Computed values

Within r²SCAN, Li4SnSe4 [Pnma] is found to have a density of states effective mass for electrons of 1.6 m0, an effective density of states for electrons at T = 300 K of 4.9e+19 cm^-3, an energy distance from the lowest conduction band to the next of 0.00 eV, an effective mass of holes of 0.98 m0, a hole density-of-states effective mass of 1.3 m0 and a hole effective density of states (Nv) at 300 K of 3.7e+19 cm^-3.
Within r2SCAN+rVV10, Sr2Pd4AgBi3 [P-4m2] is found to have a reflectance (λ = 450 nm) of 41 %, a reflectance (λ = 550 nm) of 48 %, a reflectance (λ = 633 nm) of 53 % and a reflectance (λ = 650 nm) of 52 %.
Within r2SCAN+U, Ba3Fe2RhO9 [P-3m1] is found to have a main component Vzz of the EFG tensor at Fe of 2.09 ×10²¹ V/m², a Fe-site field-gradient asymmetry parameter of 0.00, a main component Vzz of the EFG tensor at Rh of 0.25 ×10²¹ V/m² and a Rh-site field-gradient asymmetry parameter of 0.00.
Mg2Ga9Al [P4/mmm] was studied in r²SCAN, where its plasma frequency ωp equals 9.24 eV, its r.m.s. Fermi speed equals 12.9 ×10⁵ m/s, its ρ0 × λ equals 7.79 ×10⁻¹⁶ Ω m², its minimum plasma energy ħω_p equals 8.52 eV, its largest intraband plasma frequency equals 9.57 eV and its ρλ product along the best axis equals 7.23 ×10⁻¹⁶ Ω m².
Li4FeSbO6 [C2] was studied in r2SCAN+U, where its occupation n_2p per O atom equals 5.2 and its centre of gravity of the occupied O 2p states with respect to the top of the valence band equals -2.49 eV.
Na2YNpTe4 [P2/m] was studied in r2SCAN+rVV10 shifted to the HSE06 gap, where its long-wavelength refractive index equals 2.62, its high-frequency relative permittivity equals 6.87, its real refractive index (589 nm) equals 3.11, its Δn (long-wavelength limit) equals 0.280, its birefringence at 589 nm equals 0.739 and its absorption threshold for vertical transitions at α = 1 μm⁻¹ equals 1.83 eV.
Within r2SCAN+rVV10 shifted to the HSE06 gap, K6BaBr8 [Fm-3m] is found to have an absorption threshold for vertical transitions at α = 10 μm⁻¹ of 6.46 eV, a coefficient of direct absorption for 589 nm light of 0.00 per μm and an ideal solar cell efficiency for a 0.5 μm thick absorber with direct absorption only of 0.0 %.
Within r²SCAN, LaZrS3 [Pnma] is found to have a ρλ along the worst axis of 660 ×10⁻¹⁶ Ω m².
BaNi2S3 [Cmcm] was studied in r²SCAN, where its mean Bader basin volume V_Bader of Ba equals 26.5 Å^3, its mean Bader basin volume V_Bader of Ni equals 11.5 Å^3 and its mean Bader basin volume V_Bader of S equals 25.2 Å^3.
Within r²SCAN, VCoNi6 [Amm2] is found to have a d(log moment)/d(log volume) of 1.77 and a bulk modulus B of 216 GPa.
Within r²SCAN, KLuP2O7 [P21/c] is found to have a volume of 15.2 A^3/atom.
Mg3Ni2Ga9 [Immm] was studied in r²SCAN, where its reflectance (λ = 450 nm) equals 64 %, its reflectance (λ = 550 nm) equals 65 %, its reflectance (λ = 633 nm) equals 65 % and its reflectance (λ = 650 nm) equals 65 %.
Cs2AgCl3 [Pnma] was studied in HSE, where its computed minimum direct band gap equals 4.56 eV and its computed energy gap including spin-orbit interaction equals 4.51 eV.
RbGa(SeO4)2 [P-3] was studied in r²SCAN, where its shortest Se–O distance equals 1.62 angstrom, its shortest Ga–O distance equals 1.96 angstrom and its shortest Rb–O distance equals 3.02 angstrom.
TiRhIrZn [F-43m] was studied in r²SCAN, where its occupation n_3d per Zn atom equals 10 and its zinc 3d band centre (filled states only, Fermi level at zero) equals -7.46 eV.
Pd14AlSn [P4/mmm] was studied in r²SCAN, where its magnetization M equals 0.00 Bohr magnetons per atom.
CsNa2Au3Sb2 [R-3m] was studied in HSE, where its computed minimum direct band gap equals 0.58 eV, its computed energy gap including spin-orbit interaction equals 0.24 eV and its computed min. direct gap (incl. SOC) equals 0.24 eV.
Within r2SCAN+rVV10 shifted to the HSE06 gap, C16H17IN2O3 [P-1] is found to have a long-wavelength refractive index of 1.78, a high-frequency relative permittivity of 3.18, a real refractive index (589 nm) of 1.83, a Δn (long-wavelength limit) of 0.418, a birefringence at 589 nm of 0.479 and an Abbe value of 20.
Within r2SCAN+rVV10, Ca5In4Sb5 [P4nc] is found to have an occupation n_5s per In atom of 1.2, an indium 5s band centre (filled states only, Fermi level at zero) of -5.80 eV, an occupation n_5p per In atom of 2.3, an occupation n_5s per Sb atom of 1.7, an antimony 5s band centre (filled states only, Fermi level at zero) of -8.85 eV and an occupation n_5p per Sb atom of 4.2.
Sc5Ga5Al2 [C2/m] was studied in r²SCAN, where its ⟨ε2^inter⟩ (800–2500 nm) equals 38.
Within r2SCAN + SOC, HfZr2Au4Sn4 [I-42m] is found to have a magnitude of the valence-band spin splitting of 5 meV, a spin-splitting coefficient αVB of 0.28 eV Å, a SOC-induced conduction-band spin splitting of 24 meV and a conduction-band spin-splitting constant α of 0.28 eV Å.
Ru2FeSi [Fm-3m] was studied in r²SCAN, where its plasma frequency ωp equals 4.60 eV, its r.m.s. Fermi speed equals 4.33 ×10⁵ m/s, its ρ0 × λ equals 11.8 ×10⁻¹⁶ Ω m² and its degree of transport spin polarisation equals 81 %.
CoIn2Sn [Cmcm] was studied in r²SCAN, where its occupation n_3d per Co atom equals 8.0, its cobalt 3d band centre (filled states only, Fermi level at zero) equals -1.69 eV, its occupation n_5s per In atom equals 1.2, its indium 5s band centre (filled states only, Fermi level at zero) equals -5.33 eV, its occupation n_5p per In atom equals 1.9 and its indium 5p band centre (filled states only, Fermi level at zero) equals -3.32 eV.
Within r2SCAN+U, MnTiGeO6 [P4_2nm] is found to have a Ti quadrupolar coupling magnitude of 14.6 MHz, a highest ν_NQR(Ti) of 2.97 MHz, a main component Vzz of the EFG tensor at Ge of 3.00 ×10²¹ V/m², a Ge-site field-gradient asymmetry parameter of 0.97, a Ge quadrupolar coupling magnitude of 14.2 MHz and a highest ν_NQR(Ge) of 2.18 MHz.